When the reaction H2O → OH* + H* (dissociative adsorption) on clean (111) surface of Ni (0.83 nm² cell) is calculated with r2SCAN+rVV10 (remark: this method missed its lab check on barriers), the activation barrier (from the adsorbed state) is 1.00 eV, the transition-state energy (relative to the separated reactants) is 0.41 eV and the reverse barrier is 1.65 eV.
We ran detailed balance with unit sticking on optB88-vdW//rev-vdW-DF2 on AlH2(acac) adsorbed on Co(0001) (acac: acetylacetonate) (remark: the same calculation in rev-vdW-DF2 missed its lab check on binding energies; some starts fell apart, so it may be short-lived) and found that its log10 of the desorption rate constant in s⁻¹ (200 °C) is -0.1, its log10 of the desorption rate constant in s⁻¹ (300 °C) is 3.3 and its log10 of the desorption rate constant in s⁻¹ (400 °C) is 5.6.
We ran BEEF-vdW on rev-vdW-DF2 geometries on an ordered monolayer of the phosphonic acid C8H19O3P (R-PO(OH)2 → RPO3H* + ½ H2, R = octyl) on uncovered β-Mo2N (001) surface (3.69 molecules per nm², 2 per cell) (remark: not checked against measurements; r2SCAN+rVV10's magnetism here may be an artefact) and found that its work function of the uncoated surface is 4.06 eV.
We ran r2SCAN molecular dynamics on one impact of a neutral 35 eV Ar atom on amorphous Al2O3 bearing F, in a rearranged configuration (incident along the normal, aimed at a point 0.1 Å from the highest Al atom, on a line that passes 0.84 Å from F 1.3 Å above the top and 0.10 Å from Al at the top, slab at 0 K, depths below the host's highest atom, negative above it) (remark: one trajectory, not a mean; a learned potential made the glass) and found that its kinetic energy of the slab (at 182.6 fs) is 12.12 eV and its kinetic energy of the slab (at 266.6 fs) is 11.27 eV.
When the reaction Ru(CH2CHCHCH2)(PhEt)* + O* → Ru(CH2CHCHCH)(PhEt)* + OH* on Ru(10-15) precovered with 5.9 O per nm² (1.69 nm² cell, PhEt: ethylbenzene) is calculated with harmonic transition-state theory on RPBE//rev-vdW-DF2 (remark: the layer rearranges into a higher form than its reference, and a lower one may exist; the search may have missed a lower arrangement of the layer; may be too fast, as any rise to the separated fragments isn't counted), the log10 of the forward rate constant in s⁻¹ (200 °C, per site at unit coverages) is -2.9, the log10 of the forward rate constant in s⁻¹ (300 °C, per site at unit coverages) is -0.2 and the log10 of the forward rate constant in s⁻¹ (400 °C, per site at unit coverages) is 1.7.
When Al on Zn's site next to Li on Zn's site in InGaZnO4 (P2/m) (Ga and Zn ordered in rows, charge +1, spin 1/2, about C1 symmetry, nucleus: Ga with 5 O at 1.87 to 2.12 Å, 1.92 Å from the atom with the most spin) is calculated with DD-PBE0 on HSE06 geometries (remark: the isotropic part lacks core polarization), the isotropic ⁶⁹Ga hyperfine coupling a is -81.6 MHz and the axial ⁶⁹Ga hyperfine coupling b (A∥ = a + 2b) is -1.26 MHz.
When a substitutional Ca impurity at the Y site adjacent to a substitutional Ge impurity at the Y site in C-type yttrium sesquioxide (charge +1, spin 1/2, on the Y site with 6 O at a mean 2.28 Å and the Y site with 6 O at a mean 2.28 Å, about C1 symmetry, nucleus: Ge with 4 O at 1.79 to 1.82 Å, part of the defect, 2.93 Å from the atom with the most spin) is calculated with HSE06 (remark: the isotropic part lacks core polarization), the principal ⁷³Ge hyperfine value (smallest in size) is 0.91 MHz, the principal ⁷³Ge hyperfine value (middle in size) is 0.96 MHz and the principal ⁷³Ge hyperfine value (largest in size) is 1.07 MHz.
We ran harmonic transition-state theory on optB88-vdW//rev-vdW-DF2 on the reaction Co(tmeda)Cl2* → CoCl2* + tmeda* on Si-terminated CoSi2(111) precovered with 5.4 CH3 per nm² (1.49 nm² cell, tmeda: tetramethylethylenediamine) (remark: the same calculation in rev-vdW-DF2 missed its lab check on clean surfaces' barriers; the surface itself rearranges; any barrier to entering the layer is left out; DFT didn't follow the whole path; may be too fast, as any rise to the separated fragments isn't counted) and found that its log10 of the reaction probability per collision from the gas (300 °C, if the layer doesn't block it) is 0.0.
When tetragonal P42/nmc ZrO2 with Ba substituting 6.25% of the cation sites and charge-compensating vacancies on 3.12% of the O sites (clamped to the polar phase's (111) plane at +2% biaxial strain, in its own lowest orientation, one quasi-random Zr30Ba2O62 cell) is calculated with LDA (remark: the same calculation in r2SCAN+rVV10 missed its lab check; the polar phase is strongly distorted; the tetragonal cell is distorted, and is tetragonal only on average), the energy relative to the polar Pca21 film is -20.0 meV per formula unit.
When Cu on B's site in cubic BAs (F-43m) (net spin 2 μB at charge 0 and 1 μB at charge -1) is calculated with HSE06 (remark: the spin is unsure), the mass-weighted displacement ΔQ between the charge states (0/-1) is 1.34 amu^½ Å and the largest displacement of an atom between the charge states (0/-1) is 0.07 Å.
When a substitutional Al impurity at the Si site in tetragonal zirconium(IV) silicate (ZrSiO4) (I41/amd) (charge 0, spin 1/2, about Cs symmetry, nucleus: O with 1 Si at 1.63 Å and 2 Zr at 2.13 to 2.31 Å, 2.8 Å from the atom with the most spin, mean of 2 alike) is calculated with PBEsol on HSE06 geometries (remark: a lower, rearranged state exists), the isotropic ¹⁷O hyperfine coupling a is -2.44 MHz, the axial ¹⁷O hyperfine coupling b (A∥ = a + 2b) is -6.57 MHz, the quadrupole coupling eQVzz/h of ¹⁷O is 2.23 MHz and the net spin on the atom (in its Voronoi cell) is 0.041 electrons.
When the reaction SiI3CH3* → SiI2CH3* + I* on Mo/Si-terminated tetragonal MoSi2(110) is calculated with optB88-vdW//rev-vdW-DF2 (remark: not checked against measurements), the reaction energy (each species adsorbed separately) is -0.66 eV.
We ran ωB97M-V//ωB97X-D3(BJ) on the gas-phase conversion of Pt(CH2CHCH2)2 to Pt(CH2CHCH2)Br via protonolysis by HBr with release of CH3CHCH2 (remark: this method missed its lab check on activation energies) and found that its activation enthalpy at 298 K (from separated reactants, singlet path) is 57.1 kJ/mol.
We ran rev-vdW-DF2//r2SCAN+rVV10 on W(NtBu)2(NMe2)2 adsorbed on fluorinated wurtzite ZnO(10-10), with 11.9 F per nm² (coverage 0.50 per nm², intact) (remark: not checked against measurements; the surface is metastable, as it has a lower form; a bond of the surface opens) and found that its adsorption energy (negative if bound) is -2.01 eV.
We ran r2SCAN on an interstitial B atom in tetragonal CNTi2 (I41/amd) (most stable site, B next to 1 N and 2 C and 1 Ti) and found that its shortest B-N distance is 1.53 Å, its shortest B-C distance is 1.61 Å, its shortest B-Ti distance is 1.96 Å and its distance of B from the nearest ideal Ti site is 1.45 Å.
We ran r2SCAN+rVV10 on rescaled PBEsol geometries on a kink in the [011]-oriented step on the (100) surface of cubic aluminium (Al) (Fm-3m) (unreconstructed, from the vicinal (11 -2 1) surface with kinks 8.5 Å apart and terraces 10.4 Å wide) (remark: this method missed its lab check; not converged with the slab's thickness or the k-mesh) and found that its kink formation energy is 119 meV, its mean distance between thermal kinks (estimated at 25 °C for independent kinks) is 15 nm, its mean distance between thermal kinks (estimated at 200 °C for independent kinks) is 2.9 nm and its mean distance between thermal kinks (estimated at 400 °C for independent kinks) is 1.4 nm.
We ran HSE06 at r2SCAN's lattice on Si on Al's site next to a vacancy of Al in wurtzite AlN (P63mc) (charge -2, C1 symmetry) and found that its bond length Si-N (the shortest at the defect) is 1.678 Å.
When a bilayer of BiTeCl (Cl-Bi-Te from the bottom) on BiTeCl (Te-Bi-Cl from the bottom) sliding from AbC AcB to AbC BaC stacking (sites lettered from the bottom, anions in capitals) is calculated with LDA (remark: the same calculation in r2SCAN+rVV10 missed its lab check), the width of a shear domain wall (Frenkel-Kontorova model) is 2.60 nm.
We ran LAK on r2SCAN geometries on an O atom (bonded to 3 In; 2.86 Å from the defect) at an O vacancy holding two H (charge +2; as one H on metal and a hydroxyl; the missing O was bonded to 4 In; nearest metals In at 2.1 Å, In at 2.1 Å, In at 2.4 Å, In at 2.6 Å and In at 3.5 Å) in amorphous form of In2O3 (remark: such values missed their lab check; a learned potential made the glass) and found that its quadrupole coupling C_Q of ¹⁷O is -4.81 MHz.
When S-segregated Mo(110)/wz-AlN(000-1) coincidence interface, N-terminated (most stable site, one solute atom per 0.84 nm², matched at 6:5 surface cells, rotated by 19.5°, AlN strained by 1.4% and -0.6%) is calculated with r2SCAN (remark: an idealized interface, with no sites tried inside the AlN), the shortest S-Mo distance from the solute is 2.40 Å, the shortest S-Al distance from the solute is 2.92 Å, the shortest S-N distance from the solute is 2.93 Å, the Bader charge of the S solute is -1.04 e and the Voronoi volume of the S solute is 14.5 Å³.
We ran HSE06 on a substitutional Sr impurity at the Hf site adjacent to a substitutional W impurity at the Hf site in monoclinic hafnium(IV) oxide (P21/c) (charge -1, spin 1/2, about C1 symmetry, nucleus: Hf with 7 O at 2.04 to 2.22 Å, 3.39 Å from the atom with the most spin) (remark: hardly checked against measurements for such a metal; the isotropic part lacks core polarization) and found that its principal ¹⁷⁷Hf hyperfine value (smallest in size) is 20.4 MHz, its principal ¹⁷⁷Hf hyperfine value (middle in size) is 21.0 MHz and its principal ¹⁷⁷Hf hyperfine value (largest in size) is 22.7 MHz.
We ran optB88-vdW on rev-vdW-DF2 geometries on an ordered monolayer of the carboxylic acid C13H26O2 (R-COOH → RCOO* + ½ H2, R = dodecyl) on bare WC(0001), ending in W (3.9 molecules per nm², 2 per cell) (remark: this kind of calculation missed its lab check; such changes were mostly too negative; noisy by about 0.05 eV; a carboxylate has bent over, and binds through its carbon too) and found that its change in work function on coating is -1.31 eV.
When Pb on Sc's site in ScAl7N8 (Cm) (an ordered alloy) is calculated with r2SCAN, the Bader charge of the Pb atom (defect charge +1) is 1.60 e, the Bader charge of the Pb atom (defect charge 0) is 1.23 e and the Bader charge of the Pb atom (defect charge -1) is 0.92 e.
When a substitutional Sb impurity at the Ga site in monoclinic gallium sesquioxide (on the Ga site with 6 O neighbours at a mean 2.00 Å, net spin 1 μB at charge +1 and 0 μB at charge 0) is calculated with r2SCAN (remark: one charge is never the lowest (negative U)), the mass-weighted displacement ΔQ between the charge states (+1/0) is 2.06 amu^½ Å and the largest displacement of an atom between the charge states (+1/0) is 0.15 Å.
When gaseous SbF3 (name: antimony trifluoride) is calculated with binary-encounter-Bethe (BEB) theory on G0W0 levels//ωB97X-D3(BJ) (remark: this method missed its lab check), the peak total electron-impact ionization cross section is 7.02 Å².
When a substitutional C impurity at the N site adjacent to a substitutional O impurity at the N site in zincblende boron nitride (charge +1, spin 1/2, about C1 symmetry, nucleus: B with 3 N at 1.53 to 1.54 Å and 1 C at 1.72 Å, 1.72 Å from the atom with the most spin) is calculated with PBEsol on HSE06 geometries, the isotropic ¹¹B hyperfine coupling a is 16.2 MHz, the axial ¹¹B hyperfine coupling b (A∥ = a + 2b) is 10.6 MHz, the quadrupole coupling eQVzz/h of ¹¹B is 0.46 MHz and the net spin on the atom (in its Voronoi cell) is 0.097 electrons.
We ran HSE06 on substitutional Cl on the O site in amorphous Ga-Zn-O (Ga:Zn = 1:5) (at an O site originally bonded to Zn at 1.82 Å, Zn at 2.05 Å, Zn at 2.12 Å, Zn at 2.18 Å) (remark: a learned potential made the glass; not checked against measurements; one site in one model; one of its charges may have a lower form; includes a lasting rearrangement of the glass; in a larger cell the conduction band may take its electrons) and found that its transition level below conduction band (+1/-1) is -0.68 eV.
When an ordered substitutional alloy with Be occupying 1/8 of the In sites in indium monophosphide (InP) (F-43m) (neutral In7BeP8 cell of symmetry F-43m, in shear on (111) along [11-2], other stresses relaxed) is calculated with r2SCAN, the strain energy (at 39.4% shear strain) is 196.6 meV/atom.
We ran LAK on r2SCAN geometries on an O atom (bonded to 2 In and 1 Ga at 1.83 to 2.23 Å) in non-crystalline In-Ga oxide of metal composition In:Ga = 2:1 (defect-free, quenched sample 7) (remark: such values missed their lab check; a learned potential made the glass) and found that its quadrupole coupling C_Q of ¹⁷O is 4.87 MHz.
We ran DD-RSH-CAM on interstitial Ti in Mg3CdTe4 (P-43m) (an ordered alloy) (remark: a lower state may be missing; spin-orbit coupling matters here, and is left out; less sure for a partly filled d or f shell; this method missed its lab check) and found that its transition level above valence band (+2/+1) is 2.02 eV, its transition level below conduction band (+2/+1) is 1.33 eV, its transition level above valence band (+1/0) is 3.08 eV and its transition level below conduction band (+1/0) is 0.27 eV.
We ran r2SCAN on the 36 Zn atoms in non-crystalline In-Zn oxide of metal composition In:Zn = 1:1 (defect-free, quenched sample 5) (remark: not checked against measurements; a learned potential made the glass) and found that its mean initial-state Zn 1s binding-energy shift (of the 29 bonded to 4 O, relative to the mean of all) is 0.00 eV and its mean initial-state Zn 1s binding-energy shift (of the 6 bonded to 5 O, relative to the mean of all) is -0.08 eV.
When silver impurity atoms dissolved in hexagonal molybdenum monophosphide (MoP) (P-6m2) (rich limits set by the pure elements or spontaneous vacancies, ignoring other compounds) is calculated with RPBE on r2SCAN geometries (remark: the same calculation in r2SCAN missed its lab check), the equilibrium activation energy of diffusion by P vacancies, from its most stable site (Mo-rich) is 3.16 eV and the equilibrium activation energy of diffusion by P vacancies, from its most stable site (P-rich) is 6.34 eV.